Computed values

Q: What does PBEsol give for CoAg2Cu (space group P2/m) (+1.6% biaxial strain in the (010) plane) (remark: doubtful)?
A: The strain normal to the (010) plane is -1.177 %.

Q: What does TPSS give for the tungsten molybdenum sulfide W3MoS8 (space group P-6m2) (remark: doubtful: it includes the strain energy of another functional's geometry)?
A: The formation energy is -0.80 eV/atom.